V₃Al₂C (111) (space group P4₁32), V₃C₃-terminated, with 3 V beneath and, on the other side, terminated by 3 V, with 3 Al beneath by r2SCAN meta-GGA → mean E_surf 2.54 J m⁻², half the trace of the mean surface stress tensor (tensile positive) 0.6 N/m
θ-CuAl₂ (110) (space group I4/mcm), terminated by 2 Al, with Al beneath and, on the other side, Al-terminated, with 2 Cu beneath by r2SCAN meta-GGA → mean E_surf 1.17 J m⁻², half the trace of the mean surface stress tensor (tensile positive) 0.9 N/m
Zr6Pt7Al16 (space group Fm-3m), (100) surface, ending in 4 Al over Zr and, on the other side, ending in 4 Al over Zr4Pt3 by r2SCAN meta-GGA → mean E_surf 1.93 J m⁻², half the trace of the mean surface stress tensor (tensile positive) 0.6 N/m
LuAlO3 (space group Imma), (130) surface, ending in half a plane of LuO over O by r2SCAN meta-GGA → mean E_surf 1.62 J m⁻², energy of the lowest unoccupied surface state below the CBM 0.59 eV, half the trace of the mean surface stress tensor (tensile positive) 1.1 N/m
Ba₄GeSiS₈ (100) (space group Pmc2₁), S-terminated, with Ba₂GeS₂ beneath and, on the other side, S-terminated, with Ba₂SiS₂ beneath by r2SCAN+rVV10 → mean E_surf 0.51 J m⁻², offset of occupied surface levels above the VB edge 0.25 eV, half the trace of the mean surface stress tensor (tensile positive) 0.0 N/m
ScInTe₂ (011̄2) (space group R3m), Te-terminated, with Sc, Te and In beneath and, on the other side, In-terminated, with Te beneath by r2SCAN+rVV10 → mean E_surf 0.51 J m⁻², half the trace of the mean surface stress tensor (tensile positive) 0.5 N/m
Ho2Cu2In (space group P4/mbm), (110) surface, ending in Ho over 2 In and, on the other side, ending in Cu over Ho2Cu2 by r2SCAN meta-GGA → mean E_surf 1.39 J m⁻², half the trace of the mean surface stress tensor (tensile positive) 1.0 N/m
SrAu5 (space group P6/mmm), (10-10) surface, ending in Au over 2 Au and, on the other side, ending in SrAu over Au by r2SCAN meta-GGA → mean E_surf 0.88 J m⁻², half the trace of the mean surface stress tensor (tensile positive) 1.4 N/m
Ba3Pt4Al4 (space group Cmcm), (001) surface, ending in Pt over 2 Ba and, on the other side, ending in Al over BaPt2Al2 by r2SCAN meta-GGA → mean E_surf 0.87 J m⁻², half the trace of the mean surface stress tensor (tensile positive) 0.3 N/m
La₅Ru₁₉P₁₂ (213̄0) (space group P6̄2m), RuP-terminated, with LaRuP beneath and, on the other side, LaRu-terminated, with LaP beneath by r2SCAN meta-GGA → mean E_surf 1.87 J m⁻², half the trace of the mean surface stress tensor (tensile positive) 1.1 N/m
HgCd₂O₃ (010) (space group Imm2), HgO-terminated, with CdO beneath and, on the other side, CdO-terminated, with CdO beneath by r2SCAN meta-GGA → mean E_surf 0.61 J m⁻², half the trace of the mean surface stress tensor (tensile positive) -0.5 N/m
FeIr₃ (110) (space group Pm3̄m), FeIr-terminated, with 2 Ir beneath and, on the other side, terminated by 2 Ir, with FeIr beneath by r2SCAN meta-GGA → mean E_surf 2.75 J m⁻², half the trace of the mean surface stress tensor (tensile positive) 2.6 N/m
Mn₅Sn₇ (100) (space group I4mm), terminated by half a plane of Sn, with half a plane of Mn and Mn beneath and, on the other side, terminated by half a plane of Mn, with half a plane of Sn and Mn₃Sn₃ beneath by r2SCAN meta-GGA → mean E_surf 0.80 J m⁻², half the trace of the mean surface stress tensor (tensile positive) 0.9 N/m
Sc₂PdAg (001) (space group P4/mmm), Ag-terminated, with Sc beneath and, on the other side, Sc-terminated, with Pd beneath by r2SCAN meta-GGA → mean E_surf 1.33 J m⁻², half the trace of the mean surface stress tensor (tensile positive) 1.6 N/m
anti-Th3P4-type Yb₄As₃ (110), terminated by half a plane of As, with YbAs beneath by r2SCAN+rVV10 → mean E_surf 1.36 J m⁻², half the trace of the mean surface stress tensor (tensile positive) 0.0 N/m
Ru₆ZnSi₅ (001) (space group Immm), Ru₂ZnSi-terminated, with Ru₂Si₂ beneath and, on the other side, Ru₂Si₂-terminated, with Ru₂Si₂ beneath by r2SCAN meta-GGA → mean E_surf 1.91 J m⁻², half the trace of the mean surface stress tensor (tensile positive) 3.9 N/m
La₃Mg₂Au₃Sn (001) (space group Amm2), Au-terminated, with 2 Mg beneath and, on the other side, terminated by 2 Au, with La beneath by r2SCAN meta-GGA → mean E_surf 0.90 J m⁻², half the trace of the mean surface stress tensor (tensile positive) 0.3 N/m
Sr₃Zn₂In₄ (100) (space group C2/m), Sr-terminated, with In beneath and, on the other side, In-terminated, with Sr beneath by r2SCAN meta-GGA → mean E_surf 0.65 J m⁻², half the trace of the mean surface stress tensor (tensile positive) 0.0 N/m
Sm₂Mn₁₂P₇ (112̄0) (space group P6̄), P-terminated, with Mn beneath and, on the other side, Mn-terminated, with P and 2 Mn beneath by r2SCAN meta-GGA → mean E_surf 1.52 J m⁻², half the trace of the mean surface stress tensor (tensile positive) 0.1 N/m
ScMn6Sn6 (space group P6/mmm), (0001) surface, ending in 2 Sn over Sn and, on the other side, ending in Sn over 3 Mn by r2SCAN meta-GGA → mean E_surf 0.80 J m⁻², half the trace of the mean surface stress tensor (tensile positive) 1.3 N/m
Pt₂AuAl (001) (space group P4/mmm), Au-terminated, with Pt beneath and, on the other side, Pt-terminated, with Al beneath by r2SCAN meta-GGA → mean E_surf 1.24 J m⁻², half the trace of the mean surface stress tensor (tensile positive) 3.0 N/m
MgHfRhIn (101) (space group P4mm), In-terminated, with Hf beneath and, on the other side, Mg-terminated, with Rh beneath by r2SCAN meta-GGA → mean E_surf 1.48 J m⁻², half the trace of the mean surface stress tensor (tensile positive) 1.2 N/m
UNi₄Sn (111) (space group F4̄3m), terminated by 3 Ni, with U beneath and, on the other side, Sn-terminated, with Ni beneath by r2SCAN meta-GGA → mean E_surf 1.56 J m⁻², half the trace of the mean surface stress tensor (tensile positive) 1.7 N/m
Bi2IrO6 (space group Pc), (11-1) surface, ending in O over O and O and, on the other side, ending in 2 O over Bi by r2SCAN meta-GGA → mean E_surf 0.68 J m⁻², half the trace of the mean surface stress tensor (tensile positive) 0.3 N/m
GdV₂Al₂₀ (110) (space group Fd3̄m), terminated by 4.5 Al (out of 5 Al), with 2 Al beneath and, on the other side, terminated by 0.5 Al (out of 5 Al), with GdVAl₅, 5 Al, 2 Al, VAl, 2 Al, 5 Al, GdVAl₅, 5 Al and 2 Al beneath by r2SCAN meta-GGA → mean E_surf 1.32 J m⁻², half the trace of the mean surface stress tensor (tensile positive) 1.3 N/m
VRu2Ir (space group P1), (01-1) surface, ending in VRu over 2 Ru and, on the other side, ending in VIr over RuIr by r2SCAN meta-GGA → mean E_surf 2.96 J m⁻², half the trace of the mean surface stress tensor (tensile positive) 2.6 N/m
CaRuZn (101) (space group Imma), RuZn₂-terminated, with Ca beneath and, on the other side, Ca-terminated, with Ru beneath by r2SCAN meta-GGA → mean E_surf 1.31 J m⁻², half the trace of the mean surface stress tensor (tensile positive) 0.8 N/m
cubic perovskite CsCdF₃ (210), terminated by F (out of CdF₂), with Cs (out of CsF) and CdF₂ beneath and, on the other side, terminated by F (out of CsF), with CdF (out of CdF₂) and CsF beneath by r2SCAN meta-GGA → mean E_surf 0.55 J m⁻², offset of occupied surface levels above the VB edge 0.46 eV, half the trace of the mean surface stress tensor (tensile positive) 0.4 N/m
MnSn (101̄0) (space group P6/mmm), MnSn-terminated, with Sn beneath and, on the other side, Sn-terminated, with 2 Mn beneath by r2SCAN meta-GGA → mean E_surf 0.96 J m⁻², half the trace of the mean surface stress tensor (tensile positive) 0.0 N/m
Ba2FeTaO6 (space group Fm-3m), (100) surface, ending in FeTaO4 over Ba2O2 and, on the other side, ending in Ba2O2 over FeTaO4 by r2SCAN+U → mean E_surf 1.21 J m⁻², offset of occupied surface levels above the VB edge 0.96 eV, half the trace of the mean surface stress tensor (tensile positive) 2.3 N/m
Zr3Au2Al (space group Fd-3m), (100) surface, ending in 4 Zr over Zr and, on the other side, ending in Zr over 2 Au by r2SCAN meta-GGA → mean E_surf 1.86 J m⁻², half the trace of the mean surface stress tensor (tensile positive) 1.3 N/m
C15 EuPt₂ (100), terminated by 2 Pt, with Eu beneath and, on the other side, Eu-terminated, with 2 Pt beneath by r2SCAN meta-GGA → mean E_surf 1.46 J m⁻², half the trace of the mean surface stress tensor (tensile positive) 1.8 N/m